Calculated properties

| Formula | Space group | System | Theory | Remark | Result | expt. |
|---|---|---|---|---|---|---|
| TiRu3RhAl3 | P4mm | (110) surface, 8.5 Å film | HSE06 | doubtful: it includes the strain energy of another functional's geometry | surface energy 2.5 J/m2 | - |
| LaPdGa | P31m | In substituting for Ga, 1 in 9 | HSE06 | - | density of states within about 0.4 eV of the Fermi level 0.515 states/eV per atom | - |
| Rh2CoAl | P3m1 | (11-20) surface, 8.0 Å film | r2SCAN | - | computed band gap 0.0 eV | - |
| Mn2AsSb | P-6m2 | (11-20) surface, 3.7 Å film | HISS | - | work function 5.0 eV | - |
| Pd4Rh | C2/m, #12 | - | PBEsol+DMFT | - | largest lasting moment of a d shell in the paramagnet 0.318 μB; largest instantaneous moment of a d shell 1.368 μB; mass enhancement of the quasiparticles 1.271 | - |
| Co2LaY | Amm2, #38 | (010) face, t_film = 4.0 Å | WC | doubtful: it includes the strain energy of another functional's geometry | surface energy 1.4 J/m2 | - |
| CdHg4SeTe4 | Imm2, #44 | (100) face, t_film = 9.1 Å | PET-OMAD-S (machine-learned potential) | - | surface energy 0.2 J/m2 | - |
| LaMgPt | P4/nmm, #129 | Cd replacing Mg (Cd_Mg), 1 of 8 replaced | r2SCAN | - | density of states within about 0.4 eV of the Fermi level 0.625 states/eV per atom | - |
| Cu3AsS4 | P-43m | Cl substituting for S, 1 in 16 | PBEsol | - | density of states within about 0.4 eV of the Fermi level 0.380 states/eV per atom | - |
| Mg4MnNi7 | C2221, #20 | intermediate defect pair | MS1 | doubtful: it includes the strain energy of another functional's geometry | interaction energy of the pair (negative for attraction) 0.092 eV | - |
| ZrTiTe4 | P2/m | neutral Zr-on-Ti antisite, 24-atom cell, from the pure elements | r²SCAN+D3(BJ)-ATM | - | formation energy -0.7 eV | - |
| 4H-SZn | - | Sc replacing Zn (Sc_Zn) (site 2 of 2), 1 of 16 replaced | DSH | doubtful | net spin moment of the cell 0.500 μB; largest spin moment on one atom 0.238 μB | - |
| Ag4Au | I4/mmm, #139 | (110) face, t_film = 6.1 Å | LDA | - | work function 4.7 eV | - |
| Co2Pt3Cu | P4/mmm | (101) surface, 7.8 Å film | PBEsol | - | work function 4.9 eV | - |
| AgAlIn4Te8 | P-42m, #111 | I replacing Te (I_Te) (next to 1 Al and 2 In), I doping level: 6.25% | r2SCAN | - | lattice constant a 6.366 Å; lattice constant c 12.44 Å; mean distance from the doped site to its 3 nearest neighbours 3.002 Å; change in volume per atom 1.855 % | - |
| CdClI | P21/m, #11 | two-dimensional structure, 3 monolayers | r²SCAN+D3(BJ) | - | ionization energy 6.6 eV | - |
| rhombohedral BiFeO3 | - | - | r²SCAN+rVV10 | - | computed widest gap near the Fermi level 1.887 eV; computed gap between filled and empty levels 1.887 eV | - |
| InPt2Y | - | thin (010)-oriented layer, thickness t ≈ 9 Å (ordered-cell indices) | HSE06 | - | work function 4.1 eV | - |
| PbS | P21/m | (010) surface, 4.0 Å film | HSE06 | - | electron affinity 2.8 eV | PbS (Fm-3m): electron affinity = 4.6 eV (300 K) |
| HgPb4Se4Te | I4mm, #107 | - | PBEsol | - | volume 28 Å³/atom | - |
| BiCa4N2SbZn2 | Pm, #6 | - | r2SCAN | - | hole mass (harmonic mean over directions) 0.159 m_e; shear modulus (Hill average) 33.82 GPa; Young's modulus (Hill average) 83.94 GPa; energy of mixing from Ca2ZnNBi and Ca2ZnNSb in the P21/m structure 1.171 meV/atom; Poisson's ratio (Hill average) 0.241; longitudinal speed of sound in a polycrystal 4.517 km/s | - |
| LaInO3 | P63/mmc | Ba substituting for La, 1 in 6 | HSE06 | - | net spin moment of the cell 1 μB; largest spin moment on one atom 0.115 μB | - |
| MnAu3 | I4/mmm | - | HSE06 | - | computed band gap 0.0 eV | - |
| Cs3KSc4Te8 | Imm2 | - | PBEsol | - | volume 34 Å³/atom | - |
| Bi4PdRh | P4/mmm, #123 | (101) face, t_film = 15.4 Å | PBEsol | - | density of states within about 0.2 eV of the Fermi level 0.588 states/eV per atom | - |
| Al2Ca3P4 | C2/c, #15 | Se replacing P (Se_P) (6-fold site), 1 of 16 replaced | r2SCAN | - | substitution energy 0.2 eV | - |
| Cd4S2SeTe | Amm2, #38 | neutral Cd-on-Te antisite defect (Cd_Te), supercell size: 32 atoms | r2SCAN | - | computed widest gap near the Fermi level 0.430 eV; computed gap between filled and empty levels 0.430 eV | - |
| delafossite CuInO2 | R-3m | Zn substituting for In, 1 in 7 | r2SCAN | - | lattice constant a 3.268 Å; lattice constant c 17.34 Å; mean distance from the doped site to its 6 nearest neighbours 2.137 Å; change in volume per atom -2.256 % | - |
| Co3Hf2Si4 | P21/c, #14 | - | r2SCAN | - | density of states within about 0.4 eV of the Fermi level 0.460 states/eV per atom | - |
| FeGa3Sc4 | P4/mmm, #123 | - | PBEsol | - | formation energy -0.5 eV/atom | - |
| CaGaIrSn | Cmc21, #36 | - | r²SCAN+SOC | - | density of states within about 0.4 eV of the Fermi level 0.422 states/eV per atom | - |
| BaIr4Si4 | I4/m, #87 | Al replacing Si (Al_Si), 1 of 12 replaced | PBEsol | - | substitution energy 0.2 eV | - |